* KMnBiCl<sub>6</sub> (space group No. 149): DFT (r2SCAN) V/N 30.4 Å3/atom
* C<sub>2</sub>H<sub>4</sub>Se<sub>2</sub> (space group No. 33): DD-RSH-CAM calculated E<sub>g</sub>^dir 3.841 eV
* Pt<sub>3</sub>Ni<sub>3</sub>Mg<sub>2</sub> (space group No. 47): hybrid DFT (HSE06) enthalpy of formation -0.58 eV per atom
* Ti2NbSiGe5 (space group C2), at 4 GPa: HSE03 D(E) averaged from about 0.2 eV below to about 0.2 eV above E<sub>F</sub> 0.268 states/eV per atom